Calculated properties

BEEF-vdW predicts that a neutral Ga-on-B antisite in LaNi3GaB (P-31m) (36-atom cell) has a D(E) averaged from about 0.4 eV below to about 0.4 eV above E_F of 0.644 states/eV per atom.
r2SCAN-L predicts that Zr3NbC2N2 (P-6m2, hexagonal) has a D(E) averaged from about 0.4 eV below to about 0.4 eV above E_F of 0.316 states/eV per atom.
r2SCAN+SOC predicts that In substituting for Cd in CdHgS2 (I-42d) (1 in 8) (remark: doubtful: it includes the strain energy of another functional's geometry) has a ΔE_sub of 0.5 eV.
HSE12s gives the (110) BaCaCdPAs surface (Cmc21, orthorhombic) (t_film = 12.7 Å) an electron affinity (EA) of 1.8 eV.
GGA-PBEsol gives a neutral S vacancy in VPdS2 (P-6m2) (36-atom cell) a D(E) averaged from about 0.4 eV below to about 0.4 eV above E_F of 0.581 states/eV per atom.
HSE gives Y-site Zr (20-fold site) in Y3Ag2Al7 (R-3m, rhombohedral) (16.7% Zr-doped) a D(E) averaged from about 0.4 eV below to about 0.4 eV above E_F of 0.276 states/eV per atom.
GGA-PBEsol gives Hf3MnPd2 (P4mm, tetragonal) an atomic volume of 17 Å3/atom.
AM05 gives Co2AuSe4 (I41/amd) a D(E) averaged from about 0.4 eV below to about 0.4 eV above E_F of 0.518 states/eV per atom.
PET-OMat-S (machine-learned potential) predicts that Pt substituting for Si (next to 3 Co and 6 Ti) in TiCoSi (P-62m) (1 in 9) has a ΔE_sub of 1.3 eV.
GGA-PBEsol predicts that the (100) Mn3Fe4 surface (C2/m, monoclinic) (t_film = 8.0 Å) has an E_surf of 3.4 J/m².
r²SCAN predicts that Nb5Cu (P2/m, monoclinic) has an incompressibility of 173 GPa.
r²SCAN gives the (10-10) SrPd2Al surface (P63/mmc, hexagonal) (t_film = 7.5 Å) a D(E) averaged from about 0.2 eV below to about 0.2 eV above E_F of 0.454 states/eV per atom.
HSE gives Cu-site Ca in stannite copper cadmium tin sulfide (I-42m, tetragonal) (12.5% Ca-doped) a calculated HOMO-LUMO energy gap ΔE_HL of 0.000 eV.
r2SCAN+D4 gives the neutral C vacancy (site 1 of 2) in C3N (Cmmm, orthorhombic) (periodic cell with 32 atoms) a total spin magnetic moment of the cell of 2 μB.
MS-PBEl predicts that an atomically thin sheet of ordered Zr0.75Ti0.25S2 (R-3m, rhombohedral) (3 layers thick) has an IP of 6.4 eV.
HSEsol gives the (10-10) V2W surface (P-3m1, trigonal) (t_film = 7.3 Å) (remark: doubtful: it includes the strain energy of another functional's geometry) an E_surf of 3.3 J/m².
DFT-LDA gives Se-site As (next to 4 Zn) in Cd2Zn2SSe3 (P3m1, trigonal) (site fraction 1/12) (remark: doubtful) a total spin magnetic moment of the cell of 0.425 μB and a largest atomic spin magnetic moment of 0.067 μB.
BLYP predicts that Ag substituting for Na in Na2LiAu3 (P63/mmc) (1 in 12) has a D(E) averaged from about 0.4 eV below to about 0.4 eV above E_F of 0.251 states/eV per atom.
HSE gives a neutral Ge-on-As antisite defect (site 4 of 4) in a sheet of germanium diarsenide (periodic cell with 48 atoms) an electron affinity (EA) of 4.7 eV.
GGA-PBEsol predicts that Rh5Sn (C2/m) has a formation energy of -0.1 eV/atom.
HSE predicts that Cl-site Br (4-fold site) in RbBeCl3 (C2/m, monoclinic) (site fraction 1/18) has a ΔE_sub of 0.5 eV.
GGA-PBEsol gives the (001) Pd2Ni surface (C2/m, monoclinic) (t_film = 11.6 Å) a mean NN distance of 2.527 Å, a distance between the top and bottom atomic planes of the slab of 10.00 Å and a shortest nearest-neighbor distance of 2.489 Å.
r²SCAN predicts that a neutral N vacancy (next to 3 Ge and 1 Si) in HfGe3Si2N8 (R3m) (28-atom cell) has an average displacement of first-nearest-neighbor atoms away from the defect site of 0.030 Å and a max. displacement of host atoms of 0.061 Å.
GGA-PBEsol predicts that RbO4Br (Pnma, orthorhombic) has a calculated minimum direct band gap of 3.487 eV.
r²SCAN predicts that a neutral F interstitial in SrMoF6 (P312) (24-atom cell, from the pure elements) has a formation energy of -2.9 eV.
DFT-LDA predicts that the (10-10) surface of Zr6CN2 (P-31m) (9.8 Å film) has a calculated energy gap of 0.0 eV.
PBEsol+SOC predicts that W-site Ir in scheelite strontium tungstate (I41/a, tetragonal) (site fraction 1/4) has a total spin magnetic moment of the cell of 1.028 μB, a largest atomic spin magnetic moment of 0.444 μB and a largest absolute orbital contribution to an atom's magnetic moment of 0.163 μB.
r2SCAN+SOC predicts that a neutral Ti-on-Zr antisite (site 3 of 3) in Zr5TiN6 (C2/m) (36-atom cell) has a D(E) averaged from about 0.4 eV below to about 0.4 eV above E_F of 0.386 states/eV per atom.
r²SCAN predicts that MoWTi4Al6 (Cm, monoclinic) has a calculated energy gap of 0.0 eV.
GGA-PBEsol gives Ge-site As in Y8CGe3Te4 (R-3m, rhombohedral) (site fraction 1/6) a ΔE_sub of -1.6 eV.
GGA-PBEsol predicts that the (100) Fe5Ni7 surface (C2/m, monoclinic) (t_film = 15.8 Å) has a net magnetic moment μ of 1.5 μB/atom.
rev-vdW-DF2 gives the neutral Al vacancy (4-fold site) in Al4Ta2C5 (C2/m, monoclinic) (periodic cell with 33 atoms) a D(E) averaged from about 0.4 eV below to about 0.4 eV above E_F of 0.291 states/eV per atom.